Computed values

Formula; Case; Theory; Remark; Potential energy with respect to the substrate at rest and the projectile at infinite separation [eV]
Si(100)-2×1 fully covered by Cl-Si-Si-Cl dimers; one impact of a neutral 5 eV F atom, normal incidence aimed 1.91 Å from one Si and 0.14 Å from another, these lying 1.2 Å and 2.5 Å below the top respectively, slab at 0 K, at F_max on the projectile; RPBE on r2SCAN geometries; "not checked against measurements; one trajectory, not a mean"; 2.63